Simulation summary

Crystal, System, Functional, Remark, ⁸⁹Y Fermi contact coupling a_iso [MHz], Axial component b of the ⁸⁹Y hyperfine tensor (where A∥ = a + 2b) [MHz]
bixbyite yttrium oxide, "substitutional N impurity at the O site complexed with a substitutional Ca impurity at the Y site, charge -1, spin 1/2, on the Y site with 6 O at a mean 2.28 Å, about C1 symmetry, nucleus: Y with 5 O at 2.25 to 2.37 Å and 1 N at 2.30 Å, 2.3 Å from the atom with the most spin", PBEsol on HSE06 geometries, the isotropic part lacks core polarization, 6.82, -0.37